At the optB88-vdW level, P substituting for Te in PtTe2 [P-3m1] (1 in 18) shows a mean density of states in a window of roughly ±0.4 eV centred on EF of 0.358 states/eV per atom. At the GGA-PBEsol level, Cr3Si-type Ti₃Pt shows a mean density of states in a window of roughly ±0.4 eV centred on EF of 1.126 states/eV per atom. According to GGA-PBEsol, an aluminum dopant on a silicon site in tetragonal NbSiAs [P4/nmm] (1 out of 8) has a mean density of states in a window of roughly ±0.4 eV centred on EF of 0.240 states/eV per atom. At the DFT-LDA level, a niobium dopant on a platinum site in 1T-PtSe₂ [P3̄m1] (biaxial ε∥ = +1.5% on (0001), doping level 1/9) shows a mean density of states in a window of roughly ±0.4 eV centred on EF of 0.344 states/eV per atom. According to r2SCAN meta-GGA, cubic BaRh₂ [Fd3̄m] has a mean density of states in a window of roughly ±0.4 eV centred on EF of 1.270 states/eV per atom. According to GGA-PBEsol, trigonal Cr₄Mo₃WN₈ [P3̄m1] (remark: doubtful) has a mean density of states in a window of roughly ±0.4 eV centred on EF of 0.642 states/eV per atom. According to GGA-PBEsol, PdPt3GeSi3 [Pm] has a mean density of states in a window of roughly ±0.4 eV centred on EF of 0.254 states/eV per atom and an energy relative to the composition-weighted average of Pt₄GeSi₃ and Pd₄GeSi₃ in their Pm forms of -13.08 meV atom⁻¹. According to GGA-PBE, cubic NiSi₂ [Fm3̄m] has a mean density of states in a window of roughly ±0.4 eV centred on EF of 0.292 states/eV per atom. At the r2SCAN meta-GGA level, a neutral Al-on-V antisite (site 1 of 3) in TiV3Al2C2 [P3m1] (32-atom cell) shows a mean density of states in a window of roughly ±0.4 eV centred on EF of 0.471 states/eV per atom. At the GGA-PBE level, germanium on a lattice site in A7 Sb (dopant: Ge, 3.12%) (remark: doubtful) shows a mean density of states in a window of roughly ±0.4 eV centred on EF of 0.194 states/eV per atom. At the rSCAN level, a neutral Se vacancy (site 1 of 4) in TaWMo2Se8 [Pmm2] (24-atom cell) shows a mean density of states in a window of roughly ±0.4 eV centred on EF of 0.328 states/eV per atom. At the GGA-PBE level, a neutral W vacancy (next to 5 Ge and 5 Si) in W2MoGe2Si4 [Cm] (27-atom cell) shows a mean density of states in a window of roughly ±0.4 eV centred on EF of 0.189 states/eV per atom.